First-principles data

GaN(0001) terminated by OH on 75 % and H2O on 25 % of the top-layer Ga atoms, recoil ejection of H2O from the surface, kick along the outward normal to the group H2O as a whole, which has 1 O-Ga bond to the surface and whose O lies 0.52 Å below the highest atom, 1.05 nm² cell at 0 K
functional: PBEsol on r²SCAN geometries
remark: not checked against measurements
frozen-atom removal energy (to take neutral H2O far away with every atom frozen): 2.62 eV

Mo_W defect in freestanding single-layer 2H-WS2 at +4% biaxial strain
functional: r²SCAN+rVV10
remark: not checked against measurements
formation energy when neutral (from bcc Mo and bcc W): -0.28 eV

the reaction HCOOH* → HCOO* + H* on Ir(111) precovered with 2.9 CH2CHCH2 per nm², 1.03 nm² cell
functional: rev-vdW-DF2
remark: not checked against measurements
reaction energy (each species adsorbed separately): -0.76 eV

gallium aluminum antimonide (GaAlSb2) (P-4m2), substitutional Zr impurity at the Al site, an ordered alloy
functional: r²SCAN+rVV10 with HSE06 band edges
remark: this method missed its lab check on levels
zero phonon line (hole capture at charge 0): 0.66 eV
relaxation energy (hole capture at charge 0): 0.06 eV
emission width at 300 K (hole capture at charge 0): 0.13 eV